First-principles data

SrAu5Zn (space group I-4m2) by TASK (remark: doubtful: the k-mesh, or the interpolation on it, may be too coarse) => D(E) averaged from about 0.2 eV below to about 0.2 eV above EF 0.309 states/eV per atom
SnZrSe2Te2 (space group Cm), under biaxial strain of -3.6% in the (100) plane by MS1 => D(E) averaged from about 0.2 eV below to about 0.2 eV above EF 0.244 states/eV per atom
Fr2CuCl5 (space group P4/mmm), under biaxial strain of -1.5% in the (001) plane by r²SCAN => D(E) averaged from about 0.2 eV below to about 0.2 eV above EF 0.341 states/eV per atom, spin polarisation near the Fermi level 59.06 %, elastic strain energy 1.250 meV/atom, mean in-plane normal stress in the tension-positive convention -0.210 GPa
ZrMnZn3Hg (space group R3m), +1.6% uniaxial strain along [0001] by HSE => D(E) averaged from about 0.2 eV below to about 0.2 eV above EF 0.494 states/eV per atom, spin polarisation near the Fermi level -25.70 %, maximum local spin moment 4.058 Bohr magnetons
ErNiGa5 (space group P4/mmm) by r²SCAN => D(E) averaged from about 0.2 eV below to about 0.2 eV above EF 0.819 states/eV per atom, spin polarisation near the Fermi level -62.65 %, maximum local spin moment 2.640 Bohr magnetons
HfTe (space group P4/nmm), under biaxial strain of +3.6% in the (001) plane by LDA (VWN) => D(E) averaged from about 0.2 eV below to about 0.2 eV above EF 0.615 states/eV per atom, Fermi-surface average of vF 3.135 10⁵ m/s
Mg5NiIn (space group P4/mmm), -0.75% biaxial strain in the (001) plane by HSE => D(E) averaged from about 0.2 eV below to about 0.2 eV above EF 0.300 states/eV per atom
Fe5Co2Ni (space group Cmm2), +2% uniaxial strain along [100] by GGA-PBEsol => D(E) averaged from about 0.2 eV below to about 0.2 eV above EF 1.162 states/eV per atom, spin polarisation near the Fermi level -33.94 %, maximum local spin moment 2.393 Bohr magnetons, elastic strain energy 1.021 meV/atom, applied uniaxial stress (σ > 0 for tension) 1.373 GPa
CrVAl (space group I4mm) by GGA-PBEsol => D(E) averaged from about 0.2 eV below to about 0.2 eV above EF 0.677 states/eV per atom, Fermi-surface average of vF 2.755 10⁵ m/s
CdTaNi2 (space group P4/mmm) by LDA (VWN) => D(E) averaged from about 0.2 eV below to about 0.2 eV above EF 0.508 states/eV per atom, Fermi-surface average of vF 4.059 10⁵ m/s
VFeCoGa (space group F-43m), uniaxial [001] strain of +1.6%, laterally clamped by MS1 => D(E) averaged from about 0.2 eV below to about 0.2 eV above EF 0.489 states/eV per atom, Fermi-surface average of vF 2.082 10⁵ m/s, spin polarisation near the Fermi level 98.95 %, maximum local spin moment 0.821 Bohr magnetons, elastic strain energy 1.972 meV/atom, applied uniaxial stress (σ > 0 for tension) 3.632 GPa
Co3Ni (space group P-6m2) by WC => D(E) averaged from about 0.2 eV below to about 0.2 eV above EF 0.974 states/eV per atom, Fermi-surface average of vF 3.008 10⁵ m/s, spin polarisation near the Fermi level -68.34 %, maximum local spin moment 1.681 Bohr magnetons
CrRu2ZnN (space group P4/mmm) by AM05 => D(E) averaged from about 0.2 eV below to about 0.2 eV above EF 0.658 states/eV per atom, spin polarisation near the Fermi level 28.74 %, maximum local spin moment 2.030 Bohr magnetons
Pd4Cu3Sn2 (space group C2/m), under biaxial strain of +2% in the (100) plane by optB88-vdW => D(E) averaged from about 0.2 eV below to about 0.2 eV above EF 0.295 states/eV per atom
Sc2CoGaGe (space group C2/m), on the lattice of Sc2CoSiGe by r2SCAN+rVV10 => D(E) averaged from about 0.2 eV below to about 0.2 eV above EF 0.617 states/eV per atom
Zr2GeC MAX phase by HSE => D(E) averaged from about 0.2 eV below to about 0.2 eV above EF 0.277 states/eV per atom